Computed values

Formula	System	Method	Remark	A_iso(¹¹⁵In) [MHz]	b(¹¹⁵In) (A∥ = a + 2b) [MHz]
c-indium oxide	point defect N(O), charge +2, spin 1/2, about C1 symmetry, nucleus: In with 5 O at 2.09 to 2.19 Å, 3.45 Å from the atom with the most spin	PBEsol on HSE06 geometries	the isotropic part lacks core polarization	-14.4	1.08